DFT results

| Crystal | Space group | Case | Theory | Result | measured |
|---|---|---|---|---|---|
| Y4Li4Se3STe4 | Pm | - | HSE06 hybrid DFT | density ρ 4.620 g/cc; mean NN distance 2.766 angstrom; length of lattice vector a 7.954 angstrom; lattice parameter b 4.577 angstrom; c 11.78 angstrom; conventional unit-cell parameter β 103.1 ° | - |
| CaPdAs | P-6m2, #187 | - | r2SCAN meta-GGA | density ρ 5.776 g/cc; mean NN distance 2.702 angstrom; length of lattice vector a 4.260 angstrom; c 4.050 angstrom; mean distance between the calcium site and the 12 closest atoms 3.186 angstrom | - |
| Ag7In | Pmmm, #47 | - | r2SCAN meta-GGA | density ρ 10.07 g/cc; mean NN distance 2.896 angstrom; length of lattice vector a 3.024 angstrom; lattice parameter b 5.874 angstrom; c 8.075 angstrom; mean distance between the indium site and the 12 closest atoms 2.966 angstrom | - |
| Hf8NiAg3 | P4/mmm, #123 | - | r2SCAN meta-GGA | density ρ 12.74 g/cc; mean NN distance 2.938 angstrom; length of lattice vector a 3.188 angstrom; c 23.21 angstrom; mean distance between the silver site and the 12 closest atoms 3.061 angstrom | - |
| Ta2W3 | R-3m, #166 | - | r2SCAN meta-GGA | density ρ 18.25 g/cc; mean NN distance 2.771 angstrom; length of lattice vector a 4.547 angstrom; c 13.93 angstrom; mean distance between the tantalum site and the 8 closest atoms 2.788 angstrom | - |
| CaFePtSi2 | I-4m2, #119 | - | r2SCAN meta-GGA | density ρ 7.165 g/cc; mean NN distance 2.507 angstrom; length of lattice vector a 4.015 angstrom; c 9.984 angstrom; mean distance between the iron site and the 4 closest atoms 2.358 angstrom | - |
| GdNiMg4Ge2 | R-3m, #166 | - | DFT (PBEsol) | density ρ 4.463 g/cc; mean NN distance 2.709 angstrom; length of lattice vector a 4.377 angstrom; c 30.85 angstrom; average first-shell bond length around the Mg site 2.853 angstrom | - |
| SrPdCl6 | R-3, #148 | - | HSE06 hybrid DFT | density ρ 3.188 g/cc; mean NN distance 2.395 angstrom; length of lattice vector a 6.420 angstrom; c 17.81 angstrom; average first-shell bond length around the Cl site 2.312 angstrom | - |
| Sc2Pd3Ag | P4mm, #99 | - | r2SCAN meta-GGA | density ρ 8.270 g/cc; mean NN distance 2.786 angstrom; length of lattice vector a 3.416 angstrom; c 8.896 angstrom; mean distance between the scandium site and the 10 closest atoms 2.856 angstrom | - |
| Co6InO8 | Fm-3m, #225 | - | r2SCAN meta-GGA | density ρ 5.458 g/cc; mean NN distance 1.895 angstrom; length of lattice vector a 8.987 angstrom; mean distance between the cobalt site and the 4 closest atoms 1.872 angstrom | - |
| AgSbS2 | I41/amd, #141 | - | r2SCAN meta-GGA | density ρ 5.769 g/cc; mean NN distance 2.733 angstrom; length of lattice vector a 5.464 angstrom; c 11.33 angstrom; shortest distance between silver and a neighbouring atom 2.734 angstrom | AgSbS2 (miargyrite, C2/c): density 5.29 g/cm³ (calculated from X-ray cell) |
| ordered Pb2Se2.5S0.5 | C2/m, #12 | - | DFT (PBEsol) | density ρ 7.483 g/cc; mean NN distance 2.779 angstrom; length of lattice vector a 17.93 angstrom; lattice parameter b 4.221 angstrom; c 8.114 angstrom; conventional unit-cell parameter β 114.8 ° | - |
| NaLi2MoO4 | P-421m, #113 | - | r2SCAN meta-GGA | density ρ 4.452 g/cc; mean NN distance 1.946 angstrom; length of lattice vector a 5.069 angstrom; c 5.715 angstrom | - |
| MgTaPtAu | P4/mmm, #123 | - | r2SCAN meta-GGA | density ρ 14.89 g/cc; mean NN distance 2.792 angstrom | - |
| BaYPt4 | F-43m, #216 | - | DFT (PBEsol) | density ρ 14.43 g/cc; mean NN distance 2.887 angstrom; length of lattice vector a 7.738 angstrom; mean distance between the yttrium site and the 16 closest atoms 3.243 angstrom | - |
| BaAg2Ga | R-3m, #166 | - | r2SCAN meta-GGA | density ρ 6.613 g/cc; mean NN distance 2.875 angstrom; length of lattice vector a 4.620 angstrom; c 17.23 angstrom; mean distance between the silver site and the 6 closest atoms 2.778 angstrom | - |
| W3Pt2Ni | P4/mmm, #123 | - | r2SCAN meta-GGA | density ρ 19.05 g/cc; mean NN distance 2.662 angstrom; length of lattice vector a 2.701 angstrom; c 11.95 angstrom; mean distance between the platinum site and the 12 closest atoms 2.788 angstrom | - |
| Fe3Co4Mn3 | P3m1, #156 | - | r2SCAN meta-GGA | density ρ 7.622 g/cc; mean NN distance 2.524 angstrom; length of lattice vector a 2.621 angstrom; c 20.81 angstrom; mean distance between the manganese site and the 12 closest atoms 2.612 angstrom | - |
| AlAsSe | P21/m, #11 | - | HSE06+D3 | density ρ 3.722 g/cc; mean NN distance 2.424 angstrom; length of lattice vector a 6.491 angstrom; lattice parameter b 3.701 angstrom; c 7.102 angstrom; conventional unit-cell parameter β 108.9 ° | - |
| Fe5In | Cmmm, #65 | - | DFT (PBEsol) | density ρ 8.728 g/cc; mean NN distance 2.454 angstrom; length of lattice vector a 4.076 angstrom; lattice parameter b 12.04 angstrom; c 3.054 angstrom; mean distance between the indium site and the 14 closest atoms 2.733 angstrom | - |
| Fe6PtPd | C2/m, #12 | C2/m ordering | DFT (PBEsol) | density ρ 10.67 g/cc; mean NN distance 2.551 angstrom; length of lattice vector a 10.38 angstrom; lattice parameter b 7.371 angstrom; c 8.199 angstrom; conventional unit-cell parameter β 108.5 ° | - |
| Pd3Ir | P63/mmc, #194 | - | r2SCAN meta-GGA | density ρ 14.36 g/cc; mean NN distance 2.726 angstrom; length of lattice vector a 5.493 angstrom; c 4.528 angstrom; mean distance between the iridium site and the 12 closest atoms 2.751 angstrom | - |
| Mg3Al2P4 | C2/c, #15 | - | r2SCAN meta-GGA | density ρ 2.336 g/cc; mean NN distance 2.432 angstrom; length of lattice vector a 12.28 angstrom; lattice parameter b 8.521 angstrom; c 6.815 angstrom; conventional unit-cell parameter β 90.74 ° | - |
| Hf3Ru4Ge4 | Immm | - | r2SCAN meta-GGA | density ρ 11.44 g/cc; mean NN distance 2.534 angstrom; length of lattice vector a 3.875 angstrom; lattice parameter b 6.975 angstrom; c 13.22 angstrom; mean distance between the ruthenium site and the 10 closest atoms 2.729 angstrom | - |